First-principles data

Formula & Case & Functional & Remark & Computed energy gap (counting any defect levels) [eV] \\
\hline
antipolar orthorhombic (Pbca) Hf0.5Zr0.5O2 with Ce on 6.25% of the cation sites & clamped to the polar phase's (111) plane at +1% biaxial strain, in its own lowest orientation, one quasi-random Hf15Zr15Ce2O64 cell & HSE06 on r2SCAN+rVV10 geometries & not checked against measurements & 4.0 \\
Ba-doped monoclinic ZrO2 (P21/c) with Ba on 3.12% of cation sites and charge-compensating vacancies on 1.56% of O sites & εxx = εyy = +1% referred to the polar phase's (001) plane, this phase's own lowest-energy orientation, one SQS realization, Zr31BaO63 & HSE06 on r2SCAN+rVV10 geometries & not checked against measurements & 5.2 \\